Computed values

1. amorphous-phase GeSe, reaction Ge-Se + H2O → Ge-OH + H-Se of one molecule with one Ge-Se bond, at one 2.37 Å bond picked as typical, with the attacked Ge bonded to 2 Se and 2 Ge, and the leaving Se to 2 Ge at an angle of 107° to the bond, in the product: r2SCAN+rVV10 (remark: a learned potential made the glass) d(Ge–Se) between the attacked and leaving atoms 3.51 angstrom, separation between the Ge under attack and the incoming molecule's O 1.83 angstrom, O(molecule)–H(transferred) distance 4.15 angstrom, distance between the leaving Se and the transferred H 1.48 angstrom